DFT results

[r2SCAN] spinel ZnGa2O4 [Fd-3m], Se substituting for Ga, 1 in 8 (remark: doubtful): calculated max. energy gap near E_F = 1.131 eV
[HSE06+D3] HfSn2S6 [P-31m, #162], nanosheet, 3-layer stack: electron affinity χ = 5.58 eV
[SevenNet-0 (machine-learned potential)] Nb4WMo5 (1 1 0) surface [P4/mmm, #123], 9.0 Å thick layer: γ_surf = 2.44 J m⁻²
[HSE06] LaAg9Zn3 [P-1, #2], Va_Zn× (next to 10 Ag), 26-atom cell, μ_i = μ_i(pure element) (remark: doubtful: it includes the strain energy of another functional's geometry): E_f = 0.89 eV
[PBEsol+U] MgSc2MnO6 [R-3, #148]: largest single-site spin moment (m_max) = 3.061 μB
[PBEsol] MoBiF6 [R-3, #148], Mo_Bi×, 32-site supercell: net μ_spin per cell = 15 μB, largest single-site spin moment (m_max) = 2.000 μB
[r²SCAN+rVV10] K3H2F [Immm, #71], O_F, 1 in every 5 substituted: net μ_spin per cell = 1 μB, largest single-site spin moment (m_max) = 0.925 μB
[SOGGA] YbPt3 (1 1 1) surface [Pm-3m, #221], 9.3 Å thick layer: average DOS within approximately ±0.2 eV of the Fermi level = 1.026 states/eV per atom
[LDA] ScHfRhZn (1 1 0) surface [P4mm, #99], 6.9 Å thick layer: vacuum work function = 3.71 eV
[r2SCAN] NaAg2PS4 [I-42m, #121], Va_Ag×, 32-site supercell: average outward displacement of the defect's nearest neighbors = -0.187 Å, max. displacement of host atoms = 0.498 Å
[HSE06] hexagonal delafossite YCuO2, Mn substituting for Y, 1 in 8: calculated max. energy gap near E_F = 2.009 eV, calculated ε(lowest unoccupied) − ε(highest occupied) = 1.615 eV, net μ_spin per cell = 4 μB, largest single-site spin moment (m_max) = 3.880 μB [measured: undoped YCuO2 (phase not stated): optical gap = 3.5 eV]
[HSE06] A15 trichromium silicide, Pd_Si, 1 in every 8 substituted: energy of substitution = 2.89 eV
[r²SCAN+D3(BJ)-ATM] Hf3ZnO (1 1 0) surface [Cmcm, #63], 9.6 Å thick layer: average DOS within approximately ±0.2 eV of the Fermi level = 0.836 states/eV per atom
[r2SCAN] Fe2TlSnO6 [R3, #146], Si_Sn, 1 in every 4 substituted (remark: doubtful: the cells may differ in a second way, such as a distortion that only some of them made, so their differences needn't come from the stated change): average DOS within approximately ±0.4 eV of the Fermi level = 0.318 states/eV per atom, spin polarization ratio near the Fermi energy = -33.23 %, net μ_spin per cell = 1.994 μB
[r²SCAN+D3(BJ)] Al2Te2ClBr [Cm, #8], Va_Cl×, 36-site supercell: average outward displacement of the defect's nearest neighbors = -0.112 Å, max. displacement of host atoms = 0.180 Å
[PBEsol] Na2UO3 (0 1 0) surface [C2/m, #12], 5.1 Å thick layer: largest single-site spin moment (m_max) = 0.991 μB